Calculated properties

## InLiO₄Si olivine
HSE results
theoretical lowest direct bandgap: 5.10 eV

## CuV5O12 (C2/m)
r2SCAN+U results
theoretical lowest direct bandgap: 0.40 eV